compound  space group  case  method  remark  result
AgIn3P2Se2  P-4m2  -  HSE06 hybrid DFT  -  computed VBM–CBM gap 0.94 eV
orthorhombic Mg₅Rh₆Ge (101) surface  Immm  -  r2SCAN meta-GGA  -  electron work function 3.99 eV
orthorhombic SrAg₄Cd (131) surface  Cmmm  -  r2SCAN meta-GGA  -  electron work function 3.55 eV
cubic Mn₁₂Fe₁₇  I4̄3m  -  r2SCAN meta-GGA  -  formation energy 0.18 eV atom⁻¹
tetragonal Sr₃Ge₂O₇  I4/mmm  element: O, site: O1  the Bethe-Salpeter equation for an X-ray absorption spectrum (on r²SCAN's bands)  at one of O's 3 sites  X-ray absorption cross section at the first maximum of the oxygen K edge from the Bethe–Salpeter equation 1.61 Mb
hexagonal LiAcBi  P6̄m2  -  r²SCAN+rVV10  -  magnetic moment per atom 0.31 μB/atom
orthorhombic CeSi  Pnma  -  r2SCAN meta-GGA  -  formation energy -0.74 eV atom⁻¹
AsSe2  C2  -  an independent-particle absorption spectrum (r²SCAN, shifted to HSE06's gap)  -  computed absorption onset relative to the band gap 0.14 eV; Δn at 589 nm 0.989; refractive index at a wavelength of 589 nm 3.87